First-principles data

NaReO4 in I41/a, start: r²SCAN by GW (G0W0 from r²SCAN) → theoretical VBM–CBM gap 6.44 eV